r2SCAN run on Ga7Ca2Ge (P-4m2, #115) finished: cell parameter a = 4.404 Å, c = 10.40 Å
r2SCAN run on Bi3SbGa2Te9 (Cm, #8) (remark: doubtful: it includes the strain energy of another functional's geometry) finished: formation enthalpy = -0.21 eV atom⁻¹
HSE06 run on Ga2Cu2ScY (P-3m1, #164), substitutional Zr impurity at the Sc site, 1 in 6 finished: energy of substitution = 0.26 eV
HSE12 run on BiFeO4 (Cmmm, #65), neutral vacant O site (4-fold site), 24-atom cell finished: largest local spin magnetic moment μ_spin = 4.236 μB
MACE-MPA-0 (machine-learned potential) run on ZrIBr2 (Ama2), Te substituting for I, 1 in 8 (remark: doubtful: it includes the strain energy of another functional's geometry) finished: energy of substitution = 0.51 eV
HISS run on Ga6AuPd5Mg3Ca3 (P31m, #157), far pair (remark: doubtful: it includes the strain energy of another functional's geometry) finished: pairwise interaction energy ΔE_int (positive = repulsive) = -0.006 eV
BLYP run on Sr2MgS3 (P-3m1), neutral S vacancy (next to 3 Mg and 3 Sr), 24-atom cell, from the pure elements (remark: doubtful: it includes the strain energy of another functional's geometry) finished: E_f = 4.56 eV
PBEsol run on ordered Hg0.5Zn0.5S0.5Se0.5 (R3m, #160), (11-20) surface plane, 4.0 Å film finished: ionization energy = 5.77 eV